Simulation summary

Cu5PdP2As2 in Fmm2 | r2SCAN+rVV10 (remark: doubtful: it includes the strain energy of another functional's geometry) | mixing enthalpy with respect to Pmm2 Cu3PAs and Pmm2 Pd3PAs 25.48 meV atom⁻¹